According to RPBE on rescaled rev-vdW-DF2 geometries, Ge in place of one Cu atom in the top plane of the Cu(100) surface (remark: the same calculation in rev-vdW-DF2 missed its lab check on pure metals) has a substitutional formation energy E_form (Ge supplied by solid germanium, Cu removed to solid copper) of -0.47 eV and an impurity segregation energy, E(this site) − E(same site type 5.4 Å deep) of -0.48 eV.
According to ωB97M(2)//PBE0-D3(BJ), gaseous ZrI2 (remark: a ground state's spin is unsure) has an EBS − ET (broken-symmetry singlet vs triplet) of 14.6 kJ mol⁻¹.
At the r2SCAN on r2SCAN+rVV10 geometries level, one CO2 molecule in carbon-doped oxide (SiCOH) with one CH3 per Si (amorphous Si22C22O33H66 model) (at one cell's lowest site, centred 2.42 Å from the nearest atom of the undisturbed glass, closest contact O to H 2.48 Å) (remark: not checked against measurements; the glass is a bond-switching model) shows a solution energy (relative to the free gas, negative if bound) of -0.13 eV.
According to DD-r2SCAN, B at a substitutional site adjacent to a Mn interstitial in diamond cubic Si [Fd-3m, cubic] (in its lowest form at each charge) has a relaxation volume ΔV_rel of the 0 charge state of -10.8 Å³, a lower bound over defect orientations of the formation energy change per unit tensile biaxial strain in the (001) plane, defect charge 0 of 71 meV/%, a max. slope of formation energy vs. (001) biaxial tensile strain across orientational variants of the defect, charge 0 of 91 meV/%, a lowest slope of formation energy vs. tensile strain among defect orientations, uniaxial stress along [110], charge 0 of 22 meV/% and a maximum ∂E_form/∂ε over orientations, uniaxial tension along [110] with lateral relaxation, charge state 0 of 51 meV/%.
At the DFT (r2SCAN) level, an O atom (bonded to 2 Ga and 1 Zn; 3.03 Å from the defect) at an O vacancy (charge 0; the missing O was bonded to 1 In, 1 Ga and 1 Zn; nearest metals Zn at 1.7 Å, In at 2.0 Å, Ga at 2.6 Å, Zn at 3.2 Å and Ga at 3.6 Å) in amorphous oxide with a metal composition of In:Ga:Zn = 1:3:2 (remark: not checked against measurements; a learned potential made the glass; with the core hole its sign may differ) shows a ΔEB(O 1s, initial state) with respect to the pristine-film O average of 0.09 eV and an initial-state ΔBE(O 1s) vs. the same atom without the defect of 0.18 eV.
At the DFT (r2SCAN) level, a Zn atom (bonded to 4 O; 3.59 Å from the defect) at interstitial H (charge -1; as a hydroxyl; nearest metals Zn at 2.2 Å, Zn at 2.3 Å, Ga at 2.4 Å, In at 2.7 Å and In at 3.0 Å) in amorphous InGaZnO4 (remark: not checked against measurements; a learned potential made the glass; it may ionize in a larger cell; metals trap two of the electrons, and in HSE06 such forms are almost never as stable as charge +1; includes a lasting rearrangement of the glass; without the cell's charged background, about 0.2 eV higher per unit of positive charge; with the core hole its sign may differ) shows a ΔEB(Zn 1s, initial state) with respect to the pristine-film Zn average of 0.07 eV and an initial-state ΔBE(Zn 1s) vs. the same atom without the defect of -0.06 eV.
According to DFT (r2SCAN), boron-doped Si3Ge (P-4m2) containing 3.8×10²⁰ cm⁻³ of substitutional B_Ge (3.12% of that sublattice) (ordered alloy, periodic array of neutral dopants, at the undoped r2SCAN lattice, no spin-orbit coupling) (remark: the same calculation in HSE06 missed its lab check) has a hole optical effective mass of 0.326 mₑ and an unscreened plasma frequency of 1.26 eV.
According to r2SCAN + T-matrix and Boltzmann transport, a Ga atom occupying a C lattice site in 4H-SiC (4H polytype, hexagonal (h) C site, charge +2, 3 unpaired electrons, no free-carrier scattering, 1e20 defects/cm³) (remark: this method missed its lab check on dopants that give free carriers; leaves out scattering by the defect's spin or reorientation) has a mean rate of pure mass-difference scattering of phonons by defects at 2 THz of 0.34 ns⁻¹, a mean rate of pure mass-difference scattering of phonons by defects at 3 THz of 2.1 ns⁻¹, a mean rate of pure mass-difference scattering of phonons by defects at 4 THz of 9.7 ns⁻¹, a mean rate of pure mass-difference scattering of phonons by defects at 6 THz of 150 ns⁻¹, a mean rate of pure mass-difference scattering of phonons by defects at 8 THz of 120 ns⁻¹ and a mean rate of pure mass-difference scattering of phonons by defects at 12 THz of 60 ns⁻¹.
According to HISS + transition-state theory with a kT/h prefactor, an O vacancy defect near the interface of an amorphous Al2O3 film with a β-Ga2O3(-201) substrate (5.0 Å into the amorphous Al2O3 from interface 1, total charge +1, reaction: H in the O vacancy → the vacancy + H on a nearby anion) (remark: one path at one site in one model; the reactants have a lower arrangement; not checked against measurements) has a lg(kf/s⁻¹), ZPE-corrected, at 125 °C of -23.1 and a lg(kf/s⁻¹), ZPE-corrected, at 400 °C of -8.2.
At the transition-state theory on rev-vdW-DF2//r2SCAN+rVV10 level, the reaction O-H* + HfCp2Cl2 → O-Hf(C5H5)Cl2* + CpH (HfCp2Cl2 = dichlorobis(cyclopentadienyl)hafnium) on amorphous SiO2 surface bearing 4.1 OH groups per nm² (1.45 nm² cell, gas at 10 Pa) (remark: this method missed its lab check on sticking probabilities; a higher saddle may lie on the way; one patch of a glass that a learned potential made; the adsorbed and transition states count from slightly different forms of the surface; the slab has a lower form; with estimated vibrations) shows a log10 of the surface reaction rate constant relative to the adsorbed state, k in s⁻¹, T = 250 °C of -1.2.
At the ωB97M-V/C-PCM//B3LYP-D4 level, HF-induced rupture of the Zn–O bond of Zn(OH)(H2O)2–OGa(OH)2(H2O) in aqueous medium (cluster representing an oxide of In, Ga, Zn or Sn, like IGZO or ITO) (3 further explicit waters, etchant at 1 mol/L, a path on which the metal first binds the new group) (remark: this method missed its lab check; the change with temperature is unreliable; the metal has fewer neighbors than in many solids, so may react far more easily than its film; the metal may hold too few waters; ωB97M-V's barriers on metals are below measured ones; forms with a further bridge, which can be much lower, were left out) shows a log10 of the reaction rate per bond in 1/s from the Eyring equation at 80 °C with 1 M etchant of 10.0.
According to harmonic transition-state theory on r2SCAN+rVV10//rev-vdW-DF2, the step CpTiCl3 + AlH2 -> CpTiCl2 + AlH2Cl (all species adsorbed) on Al-terminated gamma-TiAl(110) (remark: the same calculation in rev-vdW-DF2 missed its lab check on barriers; a bond is so stretched that an adsorbate may be little more than its pieces; the energy of spin polarization is rev-vdW-DF2's; the slab's lower magnetic state isn't used) has a log10 of the backward rate constant in site⁻¹ s⁻¹ at 300 °C and unit coverages of -1.2.